Computed values

- CuAgC8N6 (space group Cm): HSE06+D3 volume per atom 15.4 A^3/atom